{"formula": "Ba2Zr7O16", "sg": "R-3", "xc": "DFT-HSE06", "magnetization M [μB/atom]": 0.00}
{"formula": "orthorhombic zirconium tantalum carbide ZrTa2C3", "sg": "#71", "xc": "DFT-r2SCAN", "magnetization M [μB/atom]": 0.00}
{"formula": "tetragonal thallium lead selenide TlPb4Se5", "sg": "#87", "xc": "DFT-r2SCAN", "magnetization M [μB/atom]": 0.00}
{"formula": "orthorhombic Ba4Au3Ga intermetallic", "sg": "#25", "xc": "DFT-r2SCAN", "magnetization M [μB/atom]": 0.00}